Ga2ScAlO6 (R3) (R3 order with 12% unlike pairs) was studied in r2SCANh (remark: doubtful: it includes the strain energy of another functional's geometry), where its relative energy taking the R3 atomic ordering with 75% unlike-species pairs as zero equals 4.124 meV atom⁻¹.
In2GaAlS6 (#146) (R3 order with 100% unlike pairs) was studied in r2SCAN+rVV10 (remark: doubtful: it includes the strain energy of another functional's geometry), where its relative energy taking the R3 atomic ordering with 75% unlike-species pairs as zero equals 0.382 meV atom⁻¹.